| crystal | symmetry | case | theory | remark | result |
|---|---|---|---|---|---|
| scandium tungsten nitride ScWN3 | R3c | - | SevenNet-0 (machine-learned potential) | - | volume per atom 12 A^3/atom |
| Ta2CrIr | P4/mmm | -3.6% biaxial strain in the (001) plane, other dimensions held | PBEsol+DMFT | - | long-time d-shell moment in the paramagnet (maximum over sites) 0.037 Bohr magnetons; maximum short-time (τ = 0) d-shell moment 1.716 Bohr magnetons; ratio of the quasiparticle effective mass to the band mass 1.027 |
| chromium nickel sulfide CrNi3S4 | P-43m | - | MACE-MPA-0 (machine-learned potential) | without LO-TO splitting | highest-frequency Γ mode without LO–TO splitting 395 cm-1 |
| Eu-Ag-Sn compound EuAgSn3 | I4mm | - | HISS | - | volume per atom 28 A^3/atom |
| Al2Se2S | Cm | - | PBEsol+D3 | doubtful | directionally averaged hole effective mass (harmonic mean) 0.851 m₀ |
| strontium aluminum gold sulfide SrAlAuS3 | Cmcm | - | HSE06 | - | theoretical density 5.120 g/cm3; average distance from each atom to its closest neighbor 2.467 Å; unit-cell parameter a 3.747 Å; lattice parameter b 14.14 Å; c-axis length 9.983 Å; average of the 6 shortest interatomic distances from the Al site 2.510 Å |
| RbLi2YCl6 | R-3 | at 6 GPa | HSE06 | - | theoretical energy band gap 6.6 eV |
| Mn-Pd compound Mn3Pd | Pm-3m | - | optB88-vdW | doubtful: it includes the strain energy of another functional's geometry | E_form 0.2 eV per atom |